First-principles data

Formula  Space group  Theory  Result
MgTiF6  Fm-3m  r²SCAN  electron effective mass 11.00 electron masses
EuRhGe3  I4mm, tetragonal  r²SCAN  volume 19.5 Å³ per atom